Simulation summary

MgZn3S2Se2 [P3m1], (11-20) surface, 8.0 Å film | PW91 | E<sub>vac</sub> − E<sub>CBM</sub> 3.74 eV
HfC(0001) slab [P6<sub>3</sub>/mmc], 9.3 Å thin film | DFT-PBE | E<sub>vac</sub> − E<sub>CBM</sub> 3.49 eV
RbF(001) slab [Fm-3m], 10.9 Å thin film | HSE06@PBE | E<sub>vac</sub> − E<sub>CBM</sub> 0.62 eV
ilmenite-type CdSnO<sub>3</sub>(0001) slab, 5.0 Å thin film | DFT-PBEsol | E<sub>vac</sub> − E<sub>CBM</sub> 4.12 eV
RbTlTe(010) slab [Pnma], 7.7 Å thin film | HSE06@PBE | E<sub>vac</sub> − E<sub>CBM</sub> 2.59 eV
CeRhAs(010) slab [Pnma], 6.5 Å thin film | DFT (LDA) | E<sub>vac</sub> − E<sub>CBM</sub> 3.66 eV
CuPt-ordered In2AsSb [R3m], (11-20) surface, 8.9 Å film | DFT-PBE | E<sub>vac</sub> − E<sub>CBM</sub> 3.89 eV
AlGa5Se3S3, sheet | HSE03 (remark: doubtful) | E<sub>vac</sub> − E<sub>CBM</sub> 3.37 eV
ordered Sn<sub>0.5</sub>Si<sub>0.5</sub>SSe, 2D sheet | DFT-HSE06 (remark: doubtful) | E<sub>vac</sub> − E<sub>CBM</sub> 5.42 eV
SnPb3Se2Te2 [C2/m], (100) surface, 21.6 Å film | HSE06@PBE | E<sub>vac</sub> − E<sub>CBM</sub> 3.58 eV
wurtzite ZnTe(10-10) slab [P6<sub>3</sub>mc], 7.4 Å thin film | DFT-PBEsol | E<sub>vac</sub> − E<sub>CBM</sub> 3.45 eV; vs experiment: ZnTe (F-43m): electron affinity 3.5 eV (approximate value)
In<sub>2</sub>GaP<sub>2</sub>As(010) slab [Imm2], 12.2 Å thin film | DFT (LDA) | E<sub>vac</sub> − E<sub>CBM</sub> 4.25 eV
SiGeO4 [Cmmm], (100) surface, 12.3 Å film | DFT-PBEsol | E<sub>vac</sub> − E<sub>CBM</sub> 5.66 eV
β-Ge<sub>3</sub>N<sub>4</sub>(0001) slab [P6<sub>3</sub>/m], 4.6 Å thin film | DFT-r2SCAN | E<sub>vac</sub> − E<sub>CBM</sub> 5.57 eV
rutile GeO<sub>2</sub>(001) slab [P4<sub>2</sub>/mnm], 7.2 Å thin film | HSE06@PBE | E<sub>vac</sub> − E<sub>CBM</sub> 6.01 eV
Ta<sub>2</sub>O<sub>5</sub>(010) slab [Cmmm], 13.0 Å thin film | WC | E<sub>vac</sub> − E<sub>CBM</sub> 4.65 eV; vs experiment: Ta2O5 (phase not stated): electron affinity 3.3 eV